Calculated properties

Task: estimate the ωB97M-V//ωB97X-D3(BJ) result for the gas-phase reaction HfI4 + SiCl(OSiH3)3 → HfClI3 + SiI(OSiH3)3 (second reactant: a molecular model of a chloride; surface modeled: silica) (remark: not checked against measurements).
Answer: ΔH_rxn at 298 K 4.6 kJ mol⁻¹, Gibbs free energy of reaction at 100 °C and 1 bar 3.5 kJ mol⁻¹, Gibbs free energy of reaction at 200 °C and 1 bar 2.6 kJ mol⁻¹, Gibbs free energy of reaction at 300 °C and 1 bar 1.7 kJ mol⁻¹ and Gibbs free energy of reaction at 400 °C and 1 bar 0.7 kJ mol⁻¹

Task: estimate the ωB97M-V//PBE0-D3(BJ) result for the gas-phase reaction ZrCl3(NHEt) → ZrHCl3 + HN=CHMe (remark: not checked against measurements).
Answer: enthalpy of reaction at 298 K 218.4 kJ mol⁻¹, ΔrG (298 K, 1 bar) 172 kJ mol⁻¹, ΔrG (500 K, 1 bar) 137 kJ mol⁻¹ and ΔrG (700 K, 1 bar) 103 kJ mol⁻¹

Q: What does PBE0-D3(BJ) give for the gas-phase reaction WCl5 + HF → WFCl4 + HCl (remark: spin-orbit coupling is treated only roughly)?
A: The enthalpy of reaction at 298 K is -9.5 kJ mol⁻¹ and the molar reaction entropy Δ_rS_m at 298 K and 1 bar is 10 J/(mol K).

Q: What does ωB97M-V//PBE0-D3(BJ) give for the gas-phase reaction AlH2(OtBu) → AlH2(OH) + Me2C=CH2 (remark: not checked against measurements)?
A: The enthalpy of reaction at 298 K is 57.6 kJ mol⁻¹, the ΔrG (298 K, 1 bar) is 7 kJ mol⁻¹, the ΔrG (500 K, 1 bar) is -28 kJ mol⁻¹ and the ΔrG (700 K, 1 bar) is -63 kJ mol⁻¹.

Task: estimate the r2SCAN-D4//PBE0-D3(BJ) result for the gas-phase reaction Si(OMe)3(OiPr) → SiH(OMe)3 + Me2CO (remark: not checked against measurements).
Answer: enthalpy of reaction at 298 K 170.8 kJ mol⁻¹

Q: What does CCSD(T)//PBE0-D3(BJ) give for the gas-phase reaction GaH2(NH2) → GaH + NH3 (remark: not checked against measurements)?
A: The enthalpy of reaction at 298 K is 109.8 kJ mol⁻¹.

Q: What does ωB97M(2)//PBE0-D3(BJ) give for the gas-phase reaction Rh(acac)(chd) + NH3 → Rh(NH2)(chd) + Hacac (acac: acetylacetonato, chd: 1,3-cyclohexadiene) (remark: not checked against measurements)?
A: The enthalpy of reaction at 298 K is 142.8 kJ mol⁻¹.

Task: estimate the CCSD(T)//PBE0-D3(BJ) result for the gas-phase reaction CH3CHCCCH2 → CH3CCCCH + H2 (remark: not checked against measurements).
Answer: enthalpy of reaction at 298 K 124.1 kJ mol⁻¹

Task: estimate the r2SCAN-D4//PBE0-D3(BJ) result for the gas-phase reaction Mo(OiPr)5 → MoH(OiPr)4 + Me2CO (remark: not checked against measurements).
Answer: enthalpy of reaction at 298 K 169.6 kJ mol⁻¹

Q: What does PW6B95-D3(BJ)//ωB97X-D3(BJ) give for the gas-phase ligand exchange Sc(MeCp)3 + AlH3 → ScH(MeCp)2 + AlH2(MeCp) (remark: not checked against measurements)?
A: The ΔH_rxn at 298 K is 30.2 kJ mol⁻¹.

Q: What does r2SCAN-D4//ωB97X-D3(BJ) give for the silylation channel of the gas-phase MoO₂I₂ + Si₂H₆ reaction leading to MoO₂(SiH₃)I + SiH₃I (remark: not checked against measurements; a species has a lower, rearranged form)?
A: The ΔH_rxn at 298 K is 50.1 kJ mol⁻¹.

Task: estimate the ωB97M(2)//PBE0-D3(BJ) result for the gas-phase reaction Mg(acac)2 + H2O → Mg(OH)(acac) + Hacac (acac: acetylacetonato) (remark: not checked against measurements).
Answer: enthalpy of reaction at 298 K 139.9 kJ mol⁻¹

Task: estimate the r2SCAN-D4//ωB97X-D3(BJ) result for the vapor-phase conversion of Zn(C₂H₅)₂ and AlI₃ into Zn(C₂H₅)I and Al(C₂H₅)I₂ by exchange of ligands (remark: not checked against measurements).
Answer: ΔH_rxn at 298 K -50.5 kJ mol⁻¹

Task: estimate the r2SCAN-D4//PBE0-D3(BJ) result for the gas-phase reaction GeCl3(NiPr2) → GeHCl3 + iPrN=CMe2 (remark: not checked against measurements).
Answer: enthalpy of reaction at 298 K 83.8 kJ mol⁻¹

Task: estimate the r2SCAN-D4//ωB97X-D3(BJ) result for the gas-phase abstraction Si(CH3)3(N(CH3)2) + CH3 → Si(CH2)(CH3)2(N(CH3)2) + CH4.
Answer: ΔH_rxn at 298 K -16.6 kJ mol⁻¹

Q: What does CCSD(T)//PBE0-D3(BJ) give for the gas-phase reaction V(NtBu)(NMe2)3 → V(NtBu)H(NMe2)2 + MeN=CH2 (remark: not checked against measurements)?
A: The enthalpy of reaction at 298 K is 177.3 kJ mol⁻¹.

Q: What does optB88-vdW//PBE0-D3(BJ) give for the gas-phase reaction SiH3OCH(CH2N(CH3)2)(CH3) → SiHOCH(CH2N(CH3)2)(CH3) + H2 (remark: not checked against measurements)?
A: The enthalpy of reaction at 298 K is 108.5 kJ mol⁻¹.

Q: What does PBE0-D3(BJ) give for the gas-phase reaction Al(CH3CH(CH2)CH3)2(CH3) → Al(CH3CH(CH2)CH3)2 + CH3 (remark: not checked against measurements)?
A: The enthalpy of reaction at 298 K is 331.8 kJ mol⁻¹ and the ΔrS at 298 K, 1 bar is 145 J/(mol K).

Task: estimate the ωB97M(2)//PBE0-D3(BJ) result for the gas-phase reaction AsH2(OtBu) → AsH2(OH) + Me2C=CH2 (remark: not checked against measurements).
Answer: enthalpy of reaction at 298 K 66.5 kJ mol⁻¹

Q: What does PBE0-D3(BJ)//ωB97X-D3(BJ) give for the vapor-phase conversion of WO₃ and CO to WO₂ and CO₂ via oxygen transfer (remark: the same calculation in ωB97M-V missed its lab check on transition metals' reaction enthalpies; spin-contaminated)?
A: The ΔH_rxn at 298 K is 23.4 kJ mol⁻¹.

Q: What does PBE0-D3(BJ) give for the gas-phase reaction Mg(OiPr)2 + H2O → Mg(OH)(OiPr) + iPrOH (remark: not checked against measurements)?
A: The enthalpy of reaction at 298 K is 2.3 kJ mol⁻¹ and the molar reaction entropy Δ_rS_m at 298 K and 1 bar is 34 J/(mol K).

Q: What does optB88-vdW//PBE0-D3(BJ) give for the gas-phase reaction CH2NH → HCN + H2 (remark: not checked against measurements)?
A: The enthalpy of reaction at 298 K is 44.4 kJ mol⁻¹.

Task: estimate the ωB97M(2)//PBE0-D3(BJ) result for the gas-phase reaction CH3CH(CH3)NCHCHO → CH3CHCH2 + NHCHCHO (remark: not checked against measurements).
Answer: enthalpy of reaction at 298 K 99.8 kJ mol⁻¹

Task: estimate the PBE0-D3(BJ) result for the gas-phase reaction Mo(Me-amd)3 + NH3 → Mo(NH2)(Me-amd)2 + HMe-amd (Me-amd: N,N'-dimethylacetamidinato) (remark: not checked against measurements; a ground state's spin is unsure).
Answer: enthalpy of reaction at 298 K 95.9 kJ mol⁻¹ and molar reaction entropy Δ_rS_m at 298 K and 1 bar 37 J/(mol K)

Task: estimate the optB88-vdW//PBE0-D3(BJ) result for the gas-phase reaction Al(N(CH3)2)2(EtCp) → AlH(N(CH3)2)(EtCp) + CH3NCH2 (remark: not checked against measurements).
Answer: enthalpy of reaction at 298 K 137.6 kJ mol⁻¹

Q: What does ωB97M(2)//PBE0-D3(BJ) give for the gas-phase reaction CH2CHCHCCCH2 → CH2CHCCCCH + H2 (remark: not checked against measurements)?
A: The enthalpy of reaction at 298 K is 135.1 kJ mol⁻¹.

Task: estimate the CCSD(T)//ωB97X-D3(BJ) result for the vapor-phase conversion of In(CH₃)₃ and SiCl₄ into In(CH₃)₂Cl and SiCl₃CH₃ by exchange of ligands (remark: not checked against measurements).
Answer: ΔH_rxn at 298 K -91.5 kJ mol⁻¹

Task: estimate the optB88-vdW//PBE0-D3(BJ) result for the gas-phase reaction CH3C(CH2)NCCH2 → CH2CCH2 + CH2CNH (remark: not checked against measurements).
Answer: enthalpy of reaction at 298 K 130.7 kJ mol⁻¹

Q: What does ωB97M(2)//PBE0-D3(BJ) give for the gas-phase reaction Se(SiMe3)2 + NH3 → Se(SiMe3)(NH2) + SiHMe3 (remark: not checked against measurements)?
A: The enthalpy of reaction at 298 K is 168.8 kJ mol⁻¹.

Q: What does rev-vdW-DF2//PBE0-D3(BJ) give for the gas-phase reaction Al(CH2CHCH2)I2 → Al(CH2CHCH2)I + I (remark: not checked against measurements)?
A: The enthalpy of reaction at 298 K is 299.2 kJ mol⁻¹.

Task: estimate the r2SCAN+rVV10//PBE0-D3(BJ) result for the gas-phase reaction MoO2Br2 → MoOBr2 + O (remark: not checked against measurements).
Answer: enthalpy of reaction at 298 K 627.0 kJ mol⁻¹

Task: estimate the PBE0-D3(BJ) result for the gas-phase reaction Co2(CO)8 → Co2(CO)7 + CO (remark: not checked against measurements; a ground state's spin is unsure).
Answer: enthalpy of reaction at 298 K 73.7 kJ mol⁻¹ and ΔrS at 298 K, 1 bar 191 J/(mol K)